crystal & system & method & remark & result \\
\hline
H_i in a-In-W-O (In:W = 14:1) & E$_F$ at the CBM, referenced to ½H$_2$ & DD-PBE0 & a learned potential made the glass; not checked against measurements; single trapped electrons weren't searched, and may be lower in hybrids & sample-to-sample standard deviation of the lowest-energy-site formation energy, charge state +1 0.17 eV; sample-to-sample standard deviation of the defect formation energy at the lowest-energy site (q = -1, only hydride configurations counted at q = -1) 0.17 eV \\
oxygen vacancy in amorphous In–Ga–Zn–O (In:Ga:Zn = 5:1:3) & E$_F$ at the CBM, referenced to ½O$_2$ & HSE06 (relaxed in HSE06) & a learned potential made the glass; not checked against measurements & sample-to-sample standard deviation of the lowest-energy-site formation energy, charge state +2 0.16 eV \\